1. SiO$_{2}$ layer on the 4H-SiC(1$\bar{1}$00) surface, Si atom (bonded to 4 O at 1.58 to 1.84 Å; 3.2 Å from the defect's centre; 5.9 Å into the amorphous SiO2 from the other interface) at an O vacancy (charge +2; 4.6 Å into the amorphous SiO2 from the interface) in a stack: HSE06 hybrid DFT (remark: one small model of the interface; atoms move off their sites) ground-state intrinsic atomic orbital (IAO) charge on the silicon atom 1.84 e